Calculated properties

r²SCAN predicts that an O atom (bonded to 3 In; 3.40 Å from the defect) at an O vacancy with one H 3.7 Å away (charge -1; as H on metal; the missing O was bonded to 3 In; the metals nearest to the vacant site are In at 1.9 Å, In at 2.0 Å, In at 2.4 Å, In at 2.7 Å and Zn at 4.0 Å) in amorphous indium-zinc oxide (5:1 In:Zn) (remark: such values missed their lab check; a learned potential made the glass; the structure isn't a minimum in HSE06; it may ionize in a larger cell; metals trap two of the electrons, and in HSE06 such forms are almost never as stable as charge +1) has a quadrupole coupling C_Q of ¹⁷O of 6.18 MHz and a field-gradient asymmetry η of 0.70.
ωB97X-D3(BJ) predicts that the gas-phase ligand-exchange reaction RuCl4 + SiH(CH3)3 → RuHCl3 + SiCl(CH3)3 (remark: a ground state's spin is unsure) has a reaction entropy at 298 K and 1 bar of 8.4 J/(mol K) and a zero-point contribution to the reaction enthalpy of 1.1 kJ/mol.
r²SCAN on HSE06 geometries predicts that Si-site As complexed with a Si-on-C antisite in 4H-SiC (4H polytype, charge 0, spin 1/2, on the hexagonal site of C and the quasi-cubic site of Si, about Cs symmetry, nucleus: C with 4 Si at 1.87 to 1.90 Å, 3.38 Å from the atom with the most spin) (remark: this charge is never the stable one; in a test radical the isotropic part was over 25% off the all-electron value) has an isotropic ¹³C hyperfine coupling a of 30.2 MHz and an axial ¹³C hyperfine coupling b (A∥ = a + 2b) of 0.42 MHz.
LDA predicts that wurtzite AlN alloyed with Ga and Y at 4.17% and 4.17% of the cation sites, respectively (stress-free, one quasi-random Al44Ga2Y2N48 cell, uniform polarization reversal through the layered hexagonal structure) (remark: the same calculation in r2SCAN+rVV10 missed its lab check; real films switch at far lower fields) has an intrinsic coercive field from the path's steepest slope (forward) of 27.9 MV/cm and an intrinsic coercive field from the path's steepest slope (backward) of 28.1 MV/cm.
RPBE//rev-vdW-DF2 gives SiH2Cl2* → SiHCl2* + H* over Si-terminated NiSi2(111) in the presence of 5.2 CH2CHCH2 per nm² (1.15 nm² cell) (remark: the surface itself rearranges; the layer has a lower arrangement that the search missed; the barrier may be too high, as the path starts above the reactants' lowest state; the layer rearranges into a higher form than its reference, and a lower one may exist; the search may have missed a lower arrangement of the layer) a reverse activation barrier from the separately adsorbed products of 1.90 eV.
r²SCAN+rVV10 predicts that wurtzite GaN alloyed with Zn and W at 25% and 8.33% of the cation sites, respectively (stress-free, one quasi-random Ga32Zn12W4N48 cell, uniform polarization reversal through the layered hexagonal structure) (remark: an electronic state is unsure) has a volume per cation site (at the transition state) of 22.85 Å³ and a c/a ratio (at the transition state) of 1.418.
r²SCAN gives Ti-site Cr in antiferrodistortive SrTiO3 (net spin 1 μB at charge +1 and 2 μB at charge 0) (remark: the carrier changes its orbital on the way; depends on the cell's size; may include a distortion of the host itself; from an extrapolated curve; such barriers missed their lab check, and real ones can be far lower) a classical capture barrier from the configuration-coordinate curves (hole capture at charge 0) of 0.01 eV.
rev-vdW-DF2 predicts that the reaction Ir(EtCp)(chd)* → Ir(cyclo[CH2CHCHCHCHCH])(EtCp)* + H* on Ir(111) precovered with 1.2 (EtCp) per nm² (1.61 nm² cell, chd: 1,3-cyclohexadiene) (remark: this method missed its lab check on clean surfaces' barriers) has an activation barrier from the adsorbed reactant of 0.68 eV and an energy of the transition state less that on the clean surface, both relative to the gas of 0.45 eV.
rev-vdW-DF2 predicts that the band of the in-plane vibration of H bonded to three Rh (the higher in wavenumber of 2 such; one mode per cell) at the reacting site after the step N2H4 → NHNH2* + H* (N2H4 dissociates at a bond to H) on pristine Rh(111) (1.0 nm² cell) (remark: such values missed their lab check in r2SCAN+rVV10; the product may have lower forms) has a harmonic wavenumber of 764 cm-1.
ωB97X-D3(BJ) predicts that the product complex of the gas-phase reaction CoCp2 + Si(NH2)4 → Co(NH2)Cp + Si(NH2)3(cyclo[CHCHCHCHCH]) (doublet; second reactant: a molecular model of an amino group; surface modeled: silicon nitride) has a Si-C distance (bond that the reaction forms) of 2.02 Å and a Si-C Mayer bond order (bond that the reaction forms) of 0.80.
HSE06 on r²SCAN geometries gives 1.56 at.% Se-substituted Ge (Fd-3m, impurity density 6.8×10²⁰ cm⁻³) (periodic array of neutral dopants, at the undoped r2SCAN lattice, no spin-orbit coupling, conduction band edge taken at L) (remark: not checked against measurements; its carriers are neither clearly free nor bound; the conduction band edge is ill-defined) a shift on doping of the lowest level into which the conduction band edge splits of -0.801 eV, a spectral weight of the lowest level into which the conduction band edge splits of 13 %, a shift on doping of the second-lowest level into which the conduction band edge splits of -0.048 eV and a spectral weight of the second-lowest level into which the conduction band edge splits of 74 %.
HSE06 gives a regular O atom (as a self-trapping site) near the interface of amorphous HfO2 on amorphous InGaZn4O7 (3.7 Å into the amorphous HfO2 from interface 1, at a site bonded to 2 Hf) (remark: one site in one model; a metastable level; this method missed its lab check) a transition level above valence band of amorphous HfO2 (+1/0) of 0.91 eV and a transition level below conduction band of amorphous HfO2 (+1/0) of 4.64 eV.
HSE06 predicts that hydrogen interstitial defect in amorphous In-Ga-Zn oxide of metal composition In:Ga:Zn = 10:1:1 (mean over samples, Fermi level at the conduction band minimum, against ½H2) (remark: a learned potential made the glass; the activation energy is too high, to judge by measurements) has a lowest formation energy plus long-range migration barrier (charge +1) of -0.28 eV.
HSE06 on r²SCAN+rVV10 geometries gives polar o-HfO2 (010) (bulk Pmn2_1, free-standing slab, 6 cation layers) (indexed on a 3.4 × 5.1 × 3.8 Å cell, with 1 H2O taken up on each face per 26 Å² cell) (remark: this method missed its lab check; sensitive to the arrangement of H; the k-mesh can miss a band edge) an ionisation energy (from the bulk band edge, mean of both faces) of 7.54 eV.
CCSD(T)//ωB97X-D3(BJ) predicts that the gas-phase ion-pair formation e⁻ + SeMePh → SeMe⁻ + Ph⁺ + e⁻ (remark: not checked against measurements) has a thermochemical threshold energy at 0 K of 9.69 eV.
optB88-vdW//rev-vdW-DF2 gives the reaction Zr(CH3)Cp2* → ZrCp2* + CH3* on Si-terminated ZrSi2(021) (axes c < a < b) (remark: this method puts whole depositions too far uphill) a reaction energy (each species adsorbed separately) of -1.13 eV.
RPBE on r²SCAN geometries gives Si diffusing by the vacancy mechanism in IrO2 (P4_2/mnm) (on Ir's site, paired with a vacancy of Ir) (remark: not checked against measurements; activation energies built on it missed their lab check) a migration barrier (in all three dimensions) of 3.66 eV and a top of the highest hop in which the guest moves (above the lowest guest-vacancy pair) of 2.08 eV.
r²SCAN+rVV10 predicts that one V atom on a free-standing 1H-MoTe2 monolayer with a top-bottom Te vacancy pair at the closest possible separation (where it lands) has a Bader charge of V of 0.64 e, a Hirshfeld moment of V of 0.07 μB, a net spin moment of 1 μB and a shortest V-Mo distance of 2.38 Å.
r²SCAN+rVV10 gives the band of the symmetric stretch of H bonded to Mo and Si (mixed with the antisymmetric stretch of H bonded to Mo and Si; 2 modes per cell) at the reacting site before the step SiH3* → SiH2* + H* (earlier: SiH4 dissociates at its bond to H) on pristine Mo(110) (1.1 nm² cell) (remark: such values missed their lab check in r2SCAN+rVV10) a harmonic wavenumber (intensity-weighted mean) of 1509 cm-1 and a harmonic wavenumber with D in place of H of 1073 cm-1.
transition-state theory on r²SCAN+rVV10 predicts that the reaction SiCl4 → SiCl3* + Cl* (dissociative adsorption) on clean Ge(100)-p(2×2) with buckled dimers (1.28 nm² cell) (remark: this method missed its lab check on barriers) has a log10 of the rate constant of crossing the barrier in s⁻¹ (from the adsorbed state, 300 °C) of 8.4 and a log10 of the rate constant of crossing the barrier in s⁻¹ (from the adsorbed state, 400 °C) of 8.9.
r²SCAN gives a Zn atom (bonded to 4 O; 2.07 Å from the defect) at an O vacancy (charge +2; the missing O was bonded to 4 Zn; nearest metals Zn at 2.0 Å, Zn at 2.1 Å, Zn at 2.1 Å, Zn at 2.3 Å and Ga at 3.3 Å) in amorphous In-Ga-Zn oxide (In:Ga:Zn = 5:1:6) (remark: such values missed their lab check; a learned potential made the glass) a quadrupole coupling C_Q of ⁶⁷Zn of 29.5 MHz and a field-gradient asymmetry η of 0.53.
r²SCAN+rVV10 with PBEsol's Born charges and ε∞ gives the 8-formula-unit SrZrO3 perovskite supercell with 1 Ta substituted for Zr and 1 N for O (lowest arrangement found, stress-free, space group P1, pseudocubic axes a ≤ b ≤ c, single domain at 0 K and fixed strain) (remark: this method missed its lab check; the cell is polar, so this may be a frozen ferroelectric's response) a lowest principal static permittivity of 33.7, a middle principal static permittivity of 36.9 and a highest principal static permittivity of 41.7.
HSE06 gives Ga-site Y in CuAu-I ordered InGaAs2 (an ordered alloy, in its lowest form at each charge) (remark: not checked against measurements) a lowest principal value of the elastic dipole (positive if it expands the crystal) (charge 0) of 6.9 eV, a middle principal value of the elastic dipole (positive if it expands the crystal) (charge 0) of 9.1 eV and a highest principal value of the elastic dipole (positive if it expands the crystal) (charge 0) of 9.1 eV.
HISS predicts that N on O's site with added F near the interface of amorphous Al2O3 on amorphous InGaZnO4 (0.2 Å into the amorphous InGaZnO4 from interface 1) (remark: one site in one model; a metastable level in HSE06; includes a wider rearrangement of the stack; an unsure charge correction; its depth differs with its charge; the same calculation in HSE06 missed its lab check) has a transition level above valence band of amorphous InGaZnO4 (+6/+5) of 2.15 eV.